Computed values

| Crystal | Space group | Case | Functional | Remark | Result |
|---|---|---|---|---|---|
| BaCa4Mg | P4/mmm | - | GGA-PBEsol | - | density of states within about 0.4 eV of the Fermi level 1.244 states/eV per atom |
| TiNi2 | Cmcm | - | LDA (VWN) | - | density of states within about 0.4 eV of the Fermi level 0.857 states/eV per atom |
| Fe3ZnC | Pm-3m | - | LDA | - | density of states within about 0.4 eV of the Fermi level 0.995 states/eV per atom; spin polarisation near the Fermi level -49.70 %; largest spin moment on one atom 1.424 μB |
| Sr4NiPtCu2P4 | Imm2 | +2% biaxial strain in the (001) plane | WC | doubtful | density of states within about 0.4 eV of the Fermi level 0.339 states/eV per atom |
| Pd3Pt5In4 | P-1 | - | r²SCAN+SOC | - | density of states within about 0.4 eV of the Fermi level 0.334 states/eV per atom |
| VGeS4 | I41md | - | r²SCAN+D3(BJ) | - | density of states within about 0.4 eV of the Fermi level 0.435 states/eV per atom |
| Nb4Ni4SiGe3 | I4mm | +1.5% uniaxial strain along [110], other dimensions held | GGA-PBEsol | - | density of states within about 0.4 eV of the Fermi level 0.728 states/eV per atom; energy relative to the unstrained cell 2.851 meV/atom; uniaxial stress, positive in tension 4.151 GPa |
| MnCoPtNi | P-1 | - | WC | - | density of states within about 0.4 eV of the Fermi level 1.276 states/eV per atom; spin polarisation near the Fermi level -18.34 %; largest spin moment on one atom 3.390 μB |